Computed values

With DFT-r2SCAN, we obtain for an O atom (bonded to 1 In, 1 Ga and 1 Zn; 3.24 Å from the defect) at an O vacancy (charge 0; the missing O was bonded to 2 In and 1 Ga; nearest metals Ga at 1.4 Å, In at 1.7 Å, In at 2.3 Å, Ga at 3.3 Å and Zn at 3.8 Å) in low-density a-InGaZnO₄ model with ρ = 4.75 g·cm⁻³ (remark: not checked against measurements; a learned potential made the glass; with the core hole its sign may differ) an initial-state contribution to the O 1s binding energy shift from the average over O atoms in the defect-free film of 0.41 eV and an initial-state ΔBE(O 1s) vs. the same atom without the defect of 0.17 eV.